SiH3(NiPr2) on p(2×1)-O/W(110), 0.5 ML O in threefold hollows, associative (non-dissociative) adsorption at 0.88 nm⁻² by r²SCAN+rVV10 (remark: at best metastable, as a reacted form is lower in r2SCAN+rVV10) → shortest bond length between an H atom of the adsorbate and an W atom of the surface 1.91 Å, largest change in silicon-hydrogen bond length on adsorption 0.111 Å, largest change in silicon-nitrogen bond length on adsorption -0.020 Å
single H atom bound to the Si-terminated tetragonal WSi2(112) slab already carrying 6.4 Br adatoms per nm², slab cell with a surface area of 1.24 nm² by rev-vdW-DF2 (remark: the surface itself rearranges; the layer rearranges into a lower form than its reference; the layer has a lower arrangement that the search missed) → closest H(ads)–W(surf) contact 1.75 Å